Computed values

When Zr3ZnS (Cmcm) is calculated with r2SCAN meta-GGA, the net moment is 0.0 μB per atom.

When NiRh3Al4 (P4/mmm) is calculated with r2SCAN meta-GGA, the net moment is 0.0 μB per atom.